DFT results

| formula | symmetry | system | theory | remark | E_vac − E_VBM [eV] |
|---|---|---|---|---|---|
| rhombohedral MgI2 | R-3m | 2D slab, 1 ML | r2SCAN+rVV10 | - | 6.7 |
| Cs2HOCl | - | (010)-oriented film, film thickness ~9 Å, plane indexed on the ordered lattice, Tl replacing the outermost Cs atoms | DFT-LDA | - | 4.8 |
| Ca2ZnNAs | P21/m | (100) surface, 19.0 Å film | r2SCAN meta-GGA | - | 2.4 |
| orthorhombic BeZnS2(100) surface | Pna2_1 | 9.3 Å thin film | SCAN+rVV10 | - | 6.5 |
| ZrSnTe4 | Imma | (110) surface, 11.2 Å film | HSEsol | doubtful: this k-mesh is coarse for a metal | 5.8 |
| YScAl2N4 | R3m | (11-20) surface, 4.7 Å film | r2SCAN+SOC | - | 3.8 |
| monoclinic CaTa2O6(010) surface | C2/m | 7.6 Å thin film | r2SCAN meta-GGA | - | 6.8 |
| monoclinic InGaPSb(010) surface | Cm | 8.5 Å thin film | HSE06 hybrid DFT | - | 5.3 |